DFT results

zirconium nitride (Fm$\bar{3}$m), Mg dopant at an Zr lattice site, cation-plane coherent TB on (111), by r2SCAN meta-GGA → QTAIM charge of Mg in the site adjacent to the fault plane 1.72 e, d$_{min}$(Mg–X) at the site nearest the fault plane, X = any neighboring atom 2.343 angstrom, Bader charge on Mg in the bulk-like region far from the fault 1.73 e, shortest bond length of Mg in the bulk-like region away from the fault 2.261 angstrom, ΔV$_{rel}$ at a site remote from the fault plane -2.9 Å³
CsCl-type LiPb, (110) single crystal, transport along [001], fully diffuse surface scattering (p = 0) by PBEsol + a Boltzmann size-effect model (remark: not checked against measurements; its bulk resistivity comes from a calculation that missed its lab check; the phonons aren't converged; the lattice has imaginary phonons at 295 K in one or more functionals) → resistivity of a 5 nm wide square wire at 295 K 20.5 μΩ-cm, resistivity of a 10 nm wide square wire at 295 K 16.4 μΩ-cm, resistivity of a 20 nm wide square wire at 295 K 14.5 μΩ-cm
gas-phase reaction AlF2 → AlF + F by ωB97M-V//PBE0-D3(BJ) (remark: not checked against measurements) → bond dissociation enthalpy at 298 K 418.6 kJ/mol, Gibbs free energy change of the reaction at 298 K and 1 bar 386 kJ/mol, Gibbs free energy change of the reaction at 500 K and 1 bar 364 kJ/mol, Gibbs free energy change of the reaction at 700 K and 1 bar 341 kJ/mol
clean Mo(110), C atom (in C4H10Al; bonded to 3 H and C; 3.9 Å above the adsorbate-free surface's top heavy atom) of reacted AlEt3 (split into C4H10Al (on Mo) and C2H5 (on Mo)), surface coverage 0.89 nm⁻² by r2SCAN+rVV10 (remark: other products may be lower) → minimum bond distance r$_{min}$(C–H) 1.09 angstrom, max. C-H bond distance 1.10 angstrom, C–C bond length 1.53 angstrom
H-covered Ge(001)-2×1, strained by −1.5% in its plane, reaction H* + H* → H2(g) (recombinative desorption; both atoms leave one Ge atom) with both atoms from the first of two neighbouring top atoms that aren't dimerised (GeH-H and GeH-H), 2.48 nm² cell by ωB97M-V//r2SCAN+rVV10 (remark: r2SCAN+rVV10 missed its lab check on barriers) → E$_a$ 1.83 eV, reverse barrier height with respect to the products in their adsorbed state 0.65 eV
otherwise H-covered Si(111), gain peak (mostly the Si-H stretch of SiH bonded to two Cl and Si) in the infrared difference spectrum (after less before, reacting groups only, field normal to the surface, 20 cm-1 line width) of the step SiH2Cl2(g) → SiHCl2* + H* (at two neighbouring top atoms (bare Si and bare Si)), 1.2 nm² cell by r2SCAN+rVV10 (remark: the product may have lower forms) → ν̃_harm 2221 cm-1
the reaction CH3C* → CH3* + C* on Si-terminated TiSi(210) (axes b < c < a) by optB88-vdW//rev-vdW-DF2 (remark: the same calculation in rev-vdW-DF2 missed its lab check) → activation energy from the adsorbed reactant 2.02 eV
0.50 ML O/W(110) in the (2×1) phase (3-fold hollow sites), reaction H2 → H* + H*, slab cell with a surface area of 1.13 nm² by RPBE//r2SCAN+rVV10 (remark: not checked against measurements) → ΔE, separated reactants → adsorbed products -0.63 eV
SiBr$_3$CH$_3$ adsorbed on the (10$\bar{1}$2) facet of NbSi$_2$ with Si as the terminating layer by optB88-vdW//rev-vdW-DF2 (remark: the same calculation in rev-vdW-DF2 missed its lab check) → binding energy to the surface (negative if bound) -0.56 eV, formation energy referenced to gas-phase CH$_4$, SiH$_4$, HBr and H$_2$ -2.88 eV
gaseous FeCpMe(CO), name: carbonyl(cyclopentadienyl)(methyl)iron by B2GP-PLYP-D3(BJ)//ωB97X-D3(BJ) (remark: not checked against measurements; a ground state's spin is unsure; spin-contaminated) → adiabatic ionisation potential (AIP) 7.50 eV
amorphous In-Ga-Zn oxide (In:Ga:Zn = 1:1:2), O atom (neighbours Zn at 1.97 Å (which has 4 O), Zn at 2.01 Å (3 O), Zn at 2.03 Å (4 O), In at 2.17 Å (6 O); 3.1 Å from the defect) at an O vacancy (charge 0; the missing O was bonded to 1 Ga and 2 Zn; nearest metals Ga at 1.5 Å, Zn at 1.6 Å, Zn at 2.0 Å, Zn at 3.5 Å and Zn at 3.6 Å), 1 eV broadening, energy scale calibrated to ZnO's measured peak by r2SCAN with a full core hole (remark: not checked against measurements; a learned potential made the glass) → O K-edge σ$_{abs}$ at peak 1 of 4 1.06 Mb, maximum cross-section σ$_{max}$ of O K-edge absorption peak 2 of 4 0.73 Mb, O K-edge XANES peak cross-section (peak 3 of 4) 0.56 Mb, oxygen K-edge X-ray absorption cross section at peak 4 of 4 0.36 Mb
polar orthorhombic (Pca21) ZrO$_2$ with Lu on 12.5% of the cation sites and compensating vacancies on 3.12% of the O sites, stress-free, Zr$_{28}$Lu$_4$O$_{62}$ SQS supercell, one configuration by HSE06 hybrid DFT (remark: not checked against measurements; the polar phase is strongly distorted) → a-axis lattice constant 5.256 angstrom, b-axis lattice parameter 5.096 angstrom, c 5.124 angstrom